* Ti4BiN2S [P-6m2, hexagonal], (11-20) facet, slab thickness = 8.0 Å: HSE12 D(E) averaged from about 0.2 eV below to about 0.2 eV above E_F 0.330 states/eV per atom
* FeNb2S6 [C2/m, monoclinic]: DFT-r2SCAN D(E) averaged from about 0.2 eV below to about 0.2 eV above E_F 0.187 states/eV per atom, spin polarization near the Fermi level -16.84 %, highest spin moment of any atom 2.514 μB
* CoPdZn2 [P4/mmm, tetragonal], (1 1 0) facet, slab thickness = 8.2 Å: GAM D(E) averaged from about 0.2 eV below to about 0.2 eV above E_F 0.863 states/eV per atom, spin polarization near the Fermi level -55.55 %, highest spin moment of any atom 1.669 μB
* Au8Ag [I4/mmm, tetragonal]: WC D(E) averaged from about 0.2 eV below to about 0.2 eV above E_F 0.293 states/eV per atom
* V3C [Pnma, orthorhombic], (0 1 0) facet, slab thickness = 6.5 Å: HISS D(E) averaged from about 0.2 eV below to about 0.2 eV above E_F 0.447 states/eV per atom
* NbGa [I41/amd, tetragonal]: DFT-r2SCAN D(E) averaged from about 0.2 eV below to about 0.2 eV above E_F 0.263 states/eV per atom
* MgPt2Si2 [C2/m, monoclinic]: DFT (LDA) D(E) averaged from about 0.2 eV below to about 0.2 eV above E_F 0.278 states/eV per atom
* ordered Hf0.75Ti0.25P, (11-20)-oriented film, ~7 Å thick: DFT-HSE06 D(E) averaged from about 0.2 eV below to about 0.2 eV above E_F 0.433 states/eV per atom
* Sc2Rh3Ga [P-3m1], (10-10) surface, 3.8 Å film: DFT-PBEsol D(E) averaged from about 0.2 eV below to about 0.2 eV above E_F 0.440 states/eV per atom
* ZrRuAl [P-62m, hexagonal], (10-10) facet, slab thickness = 14.7 Å: DFT-PBEsol D(E) averaged from about 0.2 eV below to about 0.2 eV above E_F 0.682 states/eV per atom
* YCu2Si2 [I4/mmm, tetragonal]: DFT-PBEsol D(E) averaged from about 0.2 eV below to about 0.2 eV above E_F 0.235 states/eV per atom
* AsP [P3m1, trigonal]: rVV10 D(E) averaged from about 0.2 eV below to about 0.2 eV above E_F 0.155 states/eV per atom, Fermi velocity averaged over the Fermi surface 5.354 10⁵ m/s
* Sc4AgIn2Ga [R-3m, rhombohedral], (10-10) facet, slab thickness = 4.2 Å: optPBE-vdW D(E) averaged from about 0.2 eV below to about 0.2 eV above E_F 1.146 states/eV per atom
* Sc3RhNi2 [P4/mmm, tetragonal], (1 1 0) facet, slab thickness = 6.6 Å: DFT (LDA) D(E) averaged from about 0.2 eV below to about 0.2 eV above E_F 0.691 states/eV per atom
* SrAu2Sn2 [P21/m, monoclinic], (0 1 0) facet, slab thickness = 9.2 Å: r²SCAN+SOC D(E) averaged from about 0.2 eV below to about 0.2 eV above E_F 0.477 states/eV per atom
* Ti2TaSn [P4/mmm, tetragonal], (1 1 0) facet, slab thickness = 7.2 Å: DFT-r2SCAN D(E) averaged from about 0.2 eV below to about 0.2 eV above E_F 0.948 states/eV per atom
* NbPtGe [Pnma, orthorhombic], (0 1 0) facet, slab thickness = 9.8 Å: rev-vdW-DF2 D(E) averaged from about 0.2 eV below to about 0.2 eV above E_F 0.759 states/eV per atom
* Ag4CuZn5 [P4/mmm], (110) surface, 4.2 Å film: DFT-HSE06 (remark: doubtful) D(E) averaged from about 0.2 eV below to about 0.2 eV above E_F 0.255 states/eV per atom
* PtVMoSe6 [Cm, monoclinic]: r²SCAN+rVV10+SOC D(E) averaged from about 0.2 eV below to about 0.2 eV above E_F 0.306 states/eV per atom
* TaW2MoP4 [P-6m2], (11-20) surface, 8.1 Å film: HISS D(E) averaged from about 0.2 eV below to about 0.2 eV above E_F 0.313 states/eV per atom
* SnGe4C [I-4m2, tetragonal], (1 0 0) facet, 5.7 Å slab, dangling bonds saturated with H: DFT (LDA) D(E) averaged from about 0.2 eV below to about 0.2 eV above E_F 0.053 states/eV per atom
* La2ScAg [P4mm], (110) surface, 15.1 Å film: DFT-HSE06 D(E) averaged from about 0.2 eV below to about 0.2 eV above E_F 0.983 states/eV per atom
* W5Mo [P4/mmm, tetragonal], (1 1 0) facet, slab thickness = 6.7 Å: DFT-PBEsol (remark: doubtful) D(E) averaged from about 0.2 eV below to about 0.2 eV above E_F 0.982 states/eV per atom
* NbSn2 [I4/mmm, tetragonal], (0 0 1) facet, slab thickness = 13.9 Å: DFT-r2SCAN D(E) averaged from about 0.2 eV below to about 0.2 eV above E_F 0.496 states/eV per atom